The reaction O-H* + SiMe3(OMe) → O-SiMe2(OMe)* + CH4 (first ligand exchange) on amorphous SiO2 surface bearing 4.1 OH groups per nm² (1.45 nm² simulation cell) was studied in r2SCAN+rVV10 (remark: one patch of a glass that a learned potential made; the reference surface relaxed to a lower form), where its zero-point vibrational energy (ZPVE) correction to the barrier height, measured from the adsorbed state equals -0.07 eV, its difference in zero-point energy between the transition state and the separated reactants equals -0.05 eV, its change in the pre-reaction adsorption energy on including ZPE equals 0.02 eV and its zero-point energy correction to the reaction energy from the separated reactants to the separated products equals -0.02 eV.

the gas-phase ion-pair formation e⁻ + SiMe(OH)2 → SiMe(OH)⁺ + OH⁻ + e⁻ was studied in ωB97M-V//ωB97X-D3(BJ) (remark: not checked against measurements), where its thermochemical threshold at 0 K equals 10.23 eV.

Within HSE06 on r2SCAN geometries, a Zn atom (bonded to 4 O; 3.77 Å from the defect) at an O vacancy holding one H (charge -1; as H on metal; the missing O was bonded to 3 In and 1 Zn; nearest metals In at 1.7 Å, Zn at 2.0 Å, In at 2.5 Å, In at 2.7 Å and In at 2.8 Å) in amorphous InGaZnO4 with a low mass density of 5.53 g cm⁻³ (remark: such values missed their lab check; a learned potential made the glass; it may ionize in a larger cell; metals trap two of the electrons, and in HSE06 such forms are almost never as stable as charge +1; the sign means little, as η is near 1) is found to have a ⁶⁷Zn quadrupole coupling constant (C_Q) of -21.8 MHz.

Within rev-vdW-DF2//r2SCAN+rVV10, the reaction SiH4(g) + Cl* → SiH3* + HCl(g) (exchange with a surface group; the two bonds swap partners) at a surface Si atom that is rebonded to a step on stepped Cl-covered Si(001)-(2×1) with SB steps of the rebonded type (4.73 nm² simulation cell) (remark: not checked against measurements) is found to have a surface reaction barrier from the adsorbed reactant, E_act of 1.73 eV, an energy of the transition state above the separated reactants of 1.50 eV, a reverse reaction barrier relative to the adsorbed product state of 0.96 eV and an overall reaction barrier, maximum energy rise from any state to a subsequent state, including product desorption of 1.73 eV.

pseudomorphic Pd/TiN(100) with a clean substrate surface was studied in rev-vdW-DF2 (remark: the same calculation in r2SCAN+rVV10 missed its lab check on wetting), where its energy change per atom on transferring metal from its unstrained bulk to monolayer 1 (negative when it wets) equals 0.65 eV, its formation energy per atom of monolayer 2 relative to the unstrained bulk metal equals -0.12 eV, its formation energy per atom of monolayer 3 relative to the unstrained bulk metal equals 0.13 eV, its γ(1 ML/substrate) − γ(bare substrate), with μ_metal = E_bulk equals 1.17 J/m2 and its monolayer binding energy per adatom, relative to atoms in vacuum, for the first ML (> 0 if bound) equals 3.37 eV.

The phosphorus-magnesium pair (P_Si–Mg_Si) in β-trisilicon tetranitride (charge -1, C1 symmetry, local vibrational mode: the highest of 4 found about its light atoms, mostly of atoms other than the defect's P) was studied in HSE06 at r2SCAN's lattice (remark: further local modes may be missing), where its harm. freq. equals 1221 cm-1.

the gas-phase reaction IrCp(CO)(CNMe) → IrCp(CNMe) + CO (CNMe: methyl isocyanide) was studied in a collision-limit estimate on CCSD(T)//PBE0-D3(BJ) (remark: not checked against measurements; a ground state's spin is unsure), where its upper bound on log10(k∞/s⁻¹) at 200 °C equals -12.6, its upper bound on log10(k∞/s⁻¹) at 300 °C equals -7.1 and its upper bound on log10(k∞/s⁻¹) at 400 °C equals -3.2.

Within RPBE//rev-vdW-DF2, the elementary step AlH(CH3)2Cl* + Ti(CH3)Cl2* → Al(CH3)2Cl* + TiH(CH3)Cl2* on the Al-terminated (110) surface of γ-TiAl (remark: a bond is so stretched that an adsorbate may be little more than its pieces; may include the slab's own magnetism; the saddle is only one stage's, and another may be higher; the barrier may be far too high, as the path may not begin at the reactant's lowest pose; the path may not begin at the reactant's pose; DFT didn't follow the whole path) is found to have an activation energy E_a (reference: reactants adsorbed separately) of 0.62 eV.

Within harmonic transition-state theory on optB88-vdW//rev-vdW-DF2, the reaction HCOOH* → HCO* + OH* on Ru(0001) precovered with 1.3 (EtCp) per nm² (1.59 nm² cell) (remark: the same calculation in rev-vdW-DF2 missed its lab check on clean surfaces' barriers; any barrier to entering the layer is left out) is found to have a log10 of the unblocked reaction probability per gas-surface encounter at 300 °C (no blocking by the layer) of 0.0.

Within HISS, a regular Si-Ge bond near the interface of SiO2 on Ge(001) (0.2 Å into the amorphous SiO2 from interface 2, total charge 0, reaction: Si-Ge + H2 → Si-H + H-Ge) (remark: one path at one site in one model; not checked against measurements) is found to have a backward barrier of 1.52 eV.

Within PBEsol on HSE06 geometries, a vacancy of Al in theta-Al2O3 in C2/m (charge +2, spin 3/2, on the Al site with 4 O at a mean 1.77 Å, about C1 symmetry, nucleus: Al with 6 O at 1.85 to 2.00 Å, 1.9 Å from the atom with the most spin, mean of 2 alike) (remark: a lower, rearranged state exists; the state is in doubt; the ground state is unsure; the isotropic part lacks core polarization) is found to have an isotropic component of the aluminum-27 hyperfine interaction of -7.93 MHz and an axial part b of the aluminum-27 hyperfine interaction (A∥ = A_iso + 2b) of 0.35 MHz.

the gas-phase reaction TiI4 + H2 → TiHI3 + HI was studied in transition-state theory on ωB97M-V//PBE0-D3(BJ) (remark: not checked against measurements), where its log10(k′/s⁻¹), with k′ the pseudo-first-order rate constant at 100 Pa co-reactant and 200 °C equals -12.5, its log10(k′/s⁻¹), with k′ the pseudo-first-order rate constant at 100 Pa co-reactant and 300 °C equals -9.4 and its log10(k′/s⁻¹), with k′ the pseudo-first-order rate constant at 100 Pa co-reactant and 400 °C equals -7.3.

antipolar orthorhombic Pbca HfO2 (lattice-matched to the polar phase's (011) plane under +1% biaxial strain, in its own preferred orientation by energy) was studied in r2SCAN (remark: not checked against measurements), where its pseudocubic lattice parameter, shortest axis equals 5.006 Å, its intermediate-length cell edge in the pseudocubic setting equals 5.071 Å and its longest pseudocubic axis equals 5.299 Å.

a single Mo adatom at a close-packed step on Mo(110) with Bi in every other edge site was studied in RPBE (remark: the same calculation in r2SCAN+rVV10 missed its lab check on barriers; the adatom is metastable, as it's lower once it enters or rearranges the surface; the added element's arrangement is assumed), where its E_a for hopping on the upper terrace equals 0.525 eV, its E_a for hopping along the step foot equals 0.721 eV, its step-edge crossing barrier for a downward hop, referenced to the adatom at the upper edge equals 2.087 eV, its Ehrlich-Schwoebel (ES) barrier, hopping mechanism, as descent saddle minus terrace saddle equals 2.476 eV, its descent saddle-point energy for the exchange mechanism, relative to the upper-edge adsorption site equals 0.341 eV and its ΔE_ES for the exchange mechanism, E_TS(descent) − E_TS(terrace) equals 0.731 eV.

The reaction [C4H9S]* + MoOF4 → F* + [C4H9S]MoOF3* at a full inhibitor layer of butanethiol (bound by BuSH → C4H9S* + ½ H2; 5.6 per nm²), less one molecule per cell, on bare TiN(100) slab (1.78 nm² periodic slab model) was studied in r2SCAN+rVV10 (remark: not checked against measurements; the reference layer relaxed to a lower form), where its overall reaction energy, separated reactants to separated products equals 0.27 eV.

Within ωB97M-V//ωB97X-D3(BJ), gaseous Au(PF3) (name: (trifluorophosphine)gold) is found to have a proportion of Au 6s character in the extra electron's orbital in the optimised anion structure of 72 %, a proportion of P 3p character in the extra electron's orbital in the optimised anion structure of 11 %, a proportion of P 3s character in the extra electron's orbital in the optimised anion structure of 7 %, a proportion of F 2p character in the extra electron's orbital in the optimised anion structure of 5 % and an excess-electron orbital RMS radius (optimised anion) of 2.1 Å.

Within LAK on r2SCAN geometries, an In atom (bonded to 5 O; 3.50 Å from the defect) at an O vacancy holding two H (charge +2; as one H on metal and a hydroxyl; the missing O was bonded to 1 In and 2 Ga; nearest metals Ga at 1.8 Å, Ga at 1.9 Å, In at 2.4 Å, Ga at 3.4 Å and In at 3.8 Å) in amorphous In-Ga oxide (In:Ga = 1:1) (remark: such values missed their lab check, which had only other elements; a learned potential made the glass) is found to have a ¹¹⁵In quadrupolar coupling constant C_Q of -150 MHz.

One NH3 molecule in Si4O5N2 glass (guest in the most stable position of one cell, its centre 2.4 Å from the nearest atom of the empty glass, nearest guest–host pair N–Si at 2.04 Å) was studied in PBE0-D3(BJ) on r2SCAN+rVV10 geometries (remark: not checked against measurements; a learned potential made the glass), where its solution energy E_sol (gas-phase reference, negative = bound) equals -0.84 eV.

Within r2SCAN, an In atom (neighbours O at 2.11, 2.21, 2.22, 2.23, 2.45 and 2.51 Å; H at 1.92 Å; nearest metal In at 3.33 Å; 1.92 Å from the defect) at an O vacancy holding one H (charge -1; as H on metal; the missing O was bonded to 3 In; nearest metals In at 1.8 Å, In at 1.9 Å, In at 2.2 Å, In at 3.5 Å and In at 3.5 Å) in In2O3 in the amorphous phase (remark: not checked against measurements; a learned potential made the glass; it may ionize in a larger cell; metals trap two of the electrons, and in HSE06 such forms are almost never as stable as charge +1; without the cell's charged background, about 0.2 eV higher per unit of positive charge; with the core hole its sign may differ) is found to have an In 1s XPS binding energy shift (initial-state approximation) referenced to the mean of all In sites in the defect-free film of 0.17 eV and an initial-state chemical shift of the In 1s XPS binding energy from the same atom's defect-free value of 0.58 eV.

the aqueous cleavage of the Si-H bond of Si(SiH3)(NH2)(OH)-H (a cluster model of silicon with nitrogen) by HF2⁻ (3 further explicit waters, etchant at 1 mol/L, associative path) was studied in r2SCAN-D4/SMD//B3LYP-D4 (remark: this method missed its lab check; probably overstates the barrier, as another protonated group would leave first), where its effective activation Gibbs energy at 25 °C (maximum rise above the lowest preceding minimum, reactants included) equals 76.4 kJ mol⁻¹ and its log10(k_Eyring/s⁻¹) per bond at 25 °C with 1 mol/L etchant equals -0.6.

A Zn atom (bonded to 4 O; 2.42 Å from the defect) at interstitial H (charge +1; as a hydroxyl; nearest metals Ga at 2.4 Å, Zn at 2.4 Å, Zn at 2.4 Å, Zn at 2.7 Å and Zn at 2.9 Å) in a-Ga-Zn-O (cation ratio Ga:Zn = 1:2) was studied in LAK on r2SCAN geometries (remark: such values missed their lab check; a learned potential made the glass; includes a lasting rearrangement of the glass), where its ⁶⁷Zn quadrupole coupling constant (C_Q) equals -12.2 MHz.

V adatom on a free-standing 1T-ZrS2 monolayer containing a single top-layer S vacancy was studied in rev-vdW-DF2 on r2SCAN+rVV10 geometries (remark: the same calculation in r2SCAN+rVV10 missed its lab check), where its adsorption energy at the most stable site, relative to the isolated atom (positive = bound) equals 4.55 eV, its E_TS (through-sheet penetration, free atom = 0) equals -2.17 eV, its energy of the lowest-energy site referenced to the adatom on the pristine sheet equals -0.30 eV and its transition-state energy for passing through the sheet, relative to an adatom on the pristine sheet equals 2.08 eV.